Simulation summary

compound	system	functional	remark	result
GaN	boron at the gallium position complexed with manganese at the gallium position, charge 0, spin 2, about C1 symmetry, nucleus: Ga with 4 N at 1.95 to 1.96 Å, 3.18 Å from the atom with the most spin	DFT-HSE06	the isotropic part lacks core polarization	⁶⁹Ga principal hyperfine coupling constant (smallest in magnitude) 11.9 MHz; ⁶⁹Ga principal hyperfine coupling constant (second largest in magnitude) 12.6 MHz; ⁶⁹Ga A-tensor eigenvalue of largest magnitude 14.4 MHz
orthorhombic PbZrO3	iron at the zirconium position, using elemental reference phases for the atomic chemical potentials	rev-vdW-DF2 with HSE06 band edges	not checked against measurements	midgap formation energy 6.76 eV; ground-state defect charge for E_F − E_V = E_g/2 -1 e
Fe on Mo's site beside a vacancy of Se in free-standing monolayer 2H-MoSe2	-	r²SCAN+rVV10 + spin-orbit coupling	such values missed their lab check	(+/0) defect level above the top of the valence band 0.10 eV; (+/0) defect level below the bottom of the conduction band 1.36 eV; (+1/0) transition level referenced to vacuum -5.38 eV; (0/-) defect level above the top of the valence band 1.04 eV; (0/-) defect level below the bottom of the conduction band 0.43 eV; (0/-1) transition level referenced to vacuum -4.44 eV
bare TiO2(110) (rutile)	recoil ejection of O from the surface, 1.15 nm² slab at 0 K, outermost O launched along the outward normal, 2 bonds to substrate Ti	HSE06 on r²SCAN geometries	not checked against measurements	energy cost of removing a neutral oxygen atom with all atomic positions fixed 8.02 eV
monoclinic ZrO2	lanthanum at the zirconium position complexed with nitrogen at the oxygen position, charge +1, spin 1/2, on the O site with 3 Zr at a mean 2.09 Å, about C1 symmetry, nucleus: O with 3 Zr at 2.08 to 2.17 Å, 2.62 Å from the atom with the most spin	DFT-HSE06	-	a_iso(¹⁷O) -5.13 MHz; ¹⁷O anisotropic hfi parameter (A∥ − a)/2 -4.90 MHz; ¹⁷O quadrupole coupling constant 0.69 MHz; η_EFG 0.78; Voronoi atomic spin population ρ 0.030 electrons; PAW-sphere s spin population of the atom 0.001 electrons
N2H4(ads) → NH2NH(ads) + H(ads) on Ir(111) at a CO precoverage of 7.8 nm⁻²	1.03 nm² surface supercell	r²SCAN+rVV10//rev-vdW-DF2	the same calculation in rev-vdW-DF2 missed its lab check on clean surfaces' barriers; the layer rearranges into a higher form than its reference, and a lower one may exist; any barrier to entering the layer is left out	TS energy vs. gas-phase reactant -0.88 eV
GaSb	silicon at the antimony position complexed with an antimony vacancy, lowest-energy configuration for each charge state	DD-r²SCAN	one charge would lose its carrier to a band; not checked against measurements	(2+/0) defect level above the top of the valence band -0.04 eV; rate of change with pressure of E_T − E_V for the (+2/0) level -131 meV/GPa; d[E_C − ε(+2/0)]/dP 276 meV/GPa
corundum (Al2O3)	calcium at the aluminum position complexed with silicon at the aluminum position, charge -1, spin 1/2, about C1 symmetry, nucleus: Al with 6 O at 1.83 to 2.02 Å, 3.43 Å from the atom with the most spin	PBEsol on HSE06 geometries	this charge is never the stable one; the isotropic part lacks core polarization	²⁷Al Fermi contact coupling A_iso 41.2 MHz; ²⁷Al dipolar hyperfine coupling b (A_∥ = a_iso + 2b) 1.54 MHz